formula  symmetry  theory  remark  result
Rh4 Si1 Zn3  I4/mmm  r2SCAN meta-GGA  -  EFG Vzz (Rh) -2.27 ×10²¹ V/m²; (Vxx − Vyy)/Vzz at the Rh site 0.85; EFG Vzz (Si) 0.09 ×10²¹ V/m²; (Vxx − Vyy)/Vzz at the Si site 0.00
La8SbP3Te4  R-3m  r2SCAN+rVV10  -  C_abs/V of a small sphere in water (400–700 nm) 8.0 μm²/μm³; C_abs/V of a small sphere in water (700–1350 nm) 16 μm²/μm³
Sr2FeO3F  P4/nmm  r2SCAN+U shifted to the HSE06 gap  -  n⊥c (λ = 589 nm) 1.97; refractive index n in the crystallographic c direction at λ = 589 nm 1.88
Bi4 Ca1 Cu3 O12  Im-3  r2SCAN+U  -  DOS at EF with SOC 0.14 per eV per atom
C18H22Br4Hg2S2  P-1  r2SCAN+rVV10  -  modulus of elasticity in shear 4.2 GPa; E 11.5 GPa; Poisson ratio (ν) 0.36; volumetric mass density 2.93 g cm⁻³; hydrostatic bulk modulus 12.8 GPa; A^U 4.5
Cs2 F6 Ir1 Li1  Fm-3m  r2SCAN meta-GGA  -  E_hull 56 meV/atom; cohesive energy per atom 4.05 eV per atom; volumetric mass density 6.11 g cm⁻³; heat of formation with spin-orbit effects included -2.528 eV per atom
F1 Lu1 O3 Se1  P21/m  r2SCAN meta-GGA  -  EFG Vzz (Lu) 2.68 ×10²¹ V/m²; (Vxx − Vyy)/Vzz at the Lu site 0.51; unsigned quadrupole coupling constant (QCC) of Lu 226 MHz; Lu NQR frequency ν_NQR (highest line) 47.1 MHz; EFG Vzz (Se) -35.4 ×10²¹ V/m²; (Vxx − Vyy)/Vzz at the Se site 0.16
LuCuZrS4  Imma  r2SCAN meta-GGA  -  ⟨q_Bader⟩(Lu) 1.96 e; ⟨q_Bader⟩(Cu) 0.63 e; ⟨q_Bader⟩(Zr) 2.17 e; ⟨q_Bader⟩(S) -1.19 e
Ba1 La1 Mg2 Ru1  P4/mmm  r2SCAN meta-GGA  metallic, and in good metals electrons carry most of the heat  B/G 1.80; P-wave velocity VP 3.82 km/s; shear wave velocity 2.16 km/s; Debye-averaged speed of sound 2.40 km/s; Debye temperature 230 K; minimum lattice thermal conductivity 0.47 W/m·K
Ga5 Nb1 Rh4  P4/mmm  r2SCAN meta-GGA  -  n(Nb 4d) per atom summed over filled states 4.3; occupied Nb 4d band center relative to the Fermi level -2.47 eV; n(Rh 4d) per atom summed over filled states 8.4; occupied Rh 4d band center relative to the Fermi level -3.19 eV; n(Ga 4s) per atom summed over filled states 1.0; occupied Ga 4s band center relative to the Fermi level -8.06 eV
Ir1 Ti2  Cmcm  r2SCAN meta-GGA  -  L* 81; a* value 1; b* (CIELAB color) 7; chroma (C*ab) 7
Hf2ZrFe  Cmcm  r2SCAN meta-GGA  -  bare plasma frequency ωpl 2.59 eV; square root of the mean-square Fermi velocity 2.30 ×10⁵ m/s; product of electrical resistivity ρ and carrier mean free path λ 18.3 ×10⁻¹⁶ Ω m²; minimum unscreened plasma frequency 1.77 eV; largest principal value of ωp 3.70 eV; figure of merit ρλ along the optimal transport axis 10.0 ×10⁻¹⁶ Ω m²
Cs2 O12 Sr1 V4  P4/mmm  r2SCAN meta-GGA  -  VB1–VB2 splitting 0.13 eV
C6 Eu1  P63/mmc  r2SCAN+U  -  average spin moment per Eu atom including induced moments 7.14 μB
Nb2 Ru1 Ta1  F-43m  r2SCAN meta-GGA  -  L* 83; a* value 3; b* (CIELAB color) 1; chroma (C*ab) 3
Nb1 V8 W3  P3m1  r2SCAN meta-GGA  -  4d-projected local density of states at the Fermi level per eV per niobium atom 0.30; 3d-projected local density of states at the Fermi level per eV per vanadium atom 0.55; 5d-projected local density of states at the Fermi level per eV per tungsten atom 0.30
ordered CaGa0.75Al0.25  Pmm2  r2SCAN meta-GGA  -  mean Bader atomic volume of calcium 16.1 Å³; mean Bader atomic volume of gallium 37.1 Å³; mean Bader atomic volume of aluminum 33.7 Å³
Sr3PoO6  P21/c  HSE06 hybrid DFT  -  calculated min. direct gap 3.75 eV; calculated band gap in the presence of spin-orbit coupling 3.53 eV; calculated min. direct gap (incl. SOC) 3.79 eV
Co2 Ni1 Ti3  P4/mmm  r2SCAN meta-GGA  -  interband imaginary permittivity ε″ at 0.5 eV 63; interband imaginary permittivity ε″ at 0.75 eV 40; interband imaginary permittivity ε″ at 1 eV 21; interband imaginary permittivity ε″ at 1.25 eV 15; interband imaginary permittivity ε″ at 1.5 eV 15; interband imaginary permittivity ε″ at 2 eV 14
C8H5BrN2S  P-1  r2SCAN+rVV10  -  n(C 2p) per atom summed over filled states 2.7; band center ε_2p − E_VBM of occupied C states -5.11 eV; n(H 1s) per atom summed over filled states 0.7; band center ε_1s − E_VBM of occupied H states -6.09 eV; n(N 2p) per atom summed over filled states 3.5; band center ε_2p − E_VBM of occupied N states -3.61 eV
ordered Zr0.5Ti0.5Te2  C2/m  r2SCAN+rVV10  -  unsigned quadrupole coupling constant (QCC) of Ti 14.5 MHz; Ti NQR frequency ν_NQR (highest line) 3.10 MHz
ordered K1.5Li0.5MgCl4  P-3m1  r2SCAN+rVV10 shifted to the HSE06 gap  -  long-wavelength refractive index 1.59; electronic contribution to the dielectric constant 2.53; refractive index at 589 nm 1.61; long-wavelength refractive-index anisotropy 0.016; birefringence value (Δn) at λ = 589 nm 0.016; Abbe number 50
CaGa2Se4  Cccm  r2SCAN+rVV10 shifted to the HSE06 gap  -  refractive index at 589 nm for light polarized along a 2.83; n (E ∥ b, λ = 589 nm) 2.58; refractive index n in the crystallographic c direction at λ = 589 nm 2.58
V4Pd5  I4/mmm  r2SCAN meta-GGA  -  K0 165 GPa
C18H8Cl4O2  C2/c  r2SCAN+rVV10 shifted to the HSE06 gap  -  n (λ = 589 nm, E at 45° to a) 1.67; n (E ∥ b, λ = 589 nm) 1.91; refractive index at 589 nm at 15° to the c axis 1.99
C14H6CrO6S  P-1  r2SCAN+rVV10 shifted to the HSE06 gap  -  long-wavelength refractive index 2.06; electronic contribution to the dielectric constant 4.23; refractive index at 589 nm 2.43; long-wavelength refractive-index anisotropy 0.516; birefringence value (Δn) at λ = 589 nm 1.186; direct absorption onset at α = 1 μm⁻¹ 2.26 eV
Cu1 S3 Ta1  P21/m  r2SCAN+rVV10  -  ⟨q_Bader⟩(Cu) 0.54 e; ⟨q_Bader⟩(Ta) 2.08 e; ⟨q_Bader⟩(S) -0.87 e
Pt2 Ru1  Immm  r2SCAN meta-GGA  -  bare plasma frequency ωpl 6.78 eV; square root of the mean-square Fermi velocity 4.61 ×10⁵ m/s; product of electrical resistivity ρ and carrier mean free path λ 5.57 ×10⁻¹⁶ Ω m²; minimum unscreened plasma frequency 6.39 eV; largest principal value of ωp 7.47 eV; figure of merit ρλ along the optimal transport axis 4.67 ×10⁻¹⁶ Ω m²
CaMnOS  P63mc  r2SCAN meta-GGA  -  net magnetic moment μ 0.0 μB per atom
Ba2 Ge2 Si1  C2/m  r2SCAN meta-GGA  -  EFG Vzz (Si) 4.25 ×10²¹ V/m²; (Vxx − Vyy)/Vzz at the Si site 0.13
La1 N3 O9  P21/c  HSE06 hybrid DFT  -  calculated band-gap energy 5.3 eV
Cd1 Cl1 H1 S1  Pmn21  r2SCAN meta-GGA  -  volume per atom 20 Å3/atom